* SnSe2 [Pa-3]: hybrid DFT (HSE06) (remark: doubtful: it includes the strain energy of another functional's geometry) total-energy difference E − E_I4/mcm -4.04 meV per atom